First-principles data

* 4H-SiC, H_i: HSE06 hybrid DFT defect magnetic moment μ in the q = +1 state 0 μ_B, defect magnetic moment μ in the q = -1 state 0 μ_B
* anatase (TiO2), nearest-neighbor H_i–Y_Ti pair: HSE06 hybrid DFT defect magnetic moment μ in the q = +1 state 1 μ_B, defect magnetic moment μ in the q = 0 state 0 μ_B
* zinc-blende AlAs [F-43m], O on As's site next to Te on As's site: HSE06 hybrid DFT (remark: the host may rearrange around O_As–Te_As(0)) defect magnetic moment μ in the q = 0 state 0 μ_B
* monoclinic HfO2 [P2_1/c, No. 14], W_Hf: HSE06 hybrid DFT defect magnetic moment μ in the q = +2 state 0 μ_B, defect magnetic moment μ in the q = +1 state 1 μ_B, defect magnetic moment μ in the q = 0 state 2 μ_B, defect magnetic moment μ in the q = -1 state 3 μ_B
* wurtzite GaN, nearest-neighbor Va_Ga–Zn_Ga pair: HSE06 hybrid DFT (remark: Zn_Ga–v_Ga(0) can rearrange into a lower defect; the host may rearrange around Zn_Ga–v_Ga(0); Zn_Ga–v_Ga can rearrange into a lower defect) defect magnetic moment μ in the q = 0 state 0 μ_B
* c-Si, nearest-neighbor Si_i–As_Si pair: HSE06 hybrid DFT (remark: As_Si–Si_i(0) has rearranged away from the named sites) defect magnetic moment μ in the q = 0 state 1 μ_B
* monoclinic ZrO2 [P21/c], Al on Zr's site next to La on Zr's site: HSE06 hybrid DFT defect magnetic moment μ in the q = -2 state 0 μ_B
* zinc-blende ZnSe, Li_Zn: HSE06 hybrid DFT defect magnetic moment μ in the q = -1 state 0 μ_B